According to DFT-HSE06, Al1 Ga1 P1 Sb1 (Pmc2₁, #26) has an energy of mixing ΔE_mix (reference states: Al₂PSb and Ga₂PSb, both in space group Pmc21) of 5.194 meV atom⁻¹ and a directionally averaged hole effective mass (harmonic mean) of 0.247 m₀.